{"compound": "amorphous InGaZnO4 of low density (5.53 g/cm³)", "system": "Zn atom (bonded to 5 O; 3.61 Å from the defect) at an O vacancy holding one H (charge +1; as H on metal; the missing O was bonded to 2 In, 1 Ga and 1 Zn; nearest metals Ga at 1.8 Å, In at 2.2 Å, In at 2.6 Å, Zn at 3.6 Å and Zn at 3.7 Å)", "method": "LAK on r2SCAN geometries", "remark": "such values missed their lab check; a learned potential made the glass; includes a lasting rearrangement of the glass", "⁶⁷Zn quadrupole coupling constant (C_Q) [MHz]": -18.4}